Simulation summary

We ran r2SCAN+D3(BJ) on monoclinic ZrTi2SnS8 in P2 (fixed ZrTi2SnSe8 cell) and found that its mean nearest-neighbour (NN) spacing is 2.486 Å and its mean distance between the sulfur site and the 3 closest atoms is 2.538 Å.
When trigonal SrRu2Se6 in P-31m is calculated with r²SCAN, the compression modulus is 77 GPa.
We ran HSE06 on tetragonal CaAg6Ge2 in P4/mmm (+2% biaxial (001) strain at constant perpendicular cell length) and found that its density of states within about 0.2 eV of the Fermi energy is 0.235 states/eV per atom, its E_strained − E_unstrained is 7.234 meV atom⁻¹ and its average in-plane stress (tensile positive) is 2.752 GPa.
When RuPtCu2Al2 in Fmm2 (on the lattice of RuCoCu2Al2) is calculated with HSE06, the calculated bandgap is 0.00 eV.